Simulation summary

With PBEsol, we obtain for randomly distributed H interstitials in cubic Cu (Fm-3m, #225) (2.9 per 100 lattice sites) a closest H···H contact of 2.57 Å, a shortest H–Cu distance of 1.79 Å and a closest Cu···Cu contact of 2.46 Å.